Calculations on the band of the O-H stretch of OH bonded to Si (one mode per cell) at the reacting site after the step O-H* + SiH3(NiPr2) → O-SiH3* + HNiPr2 on α-cristobalite SiO2(101) surface with 4.9 single silanol groups per nm² (computational cell 1.6 nm² in area) with PBEsol (remark: not checked against measurements; the product may have lower forms) yield a per-cell infrared absorption intensity for light polarized normal to the surface of 72 km/mol.